PdNi4Cu4In3 (P3m1), at 9 GPa | LDA | DOS near E_F (about ±0.4 eV) 0.502 states/eV per atom